Sc2AsPO8 [#119], uniaxial strain ∥ [100]: +3%
functional: DFT (PBE)
atomic volume: 12 Å³ per atom

Fe6CoPd [#38], at the lattice parameters of Fe6CoNi
functional: DFT (PBE)
magnetic moment: 2.1 μB/atom

ZrSi3O8 [#156]
functional: AM05
computed E_g (direct): 5.087 eV

InGa2N3 [C2221]
functional: RPBE
remark: doubtful: it includes the strain energy of another functional's geometry
ΔH_f: -0.2 eV per atom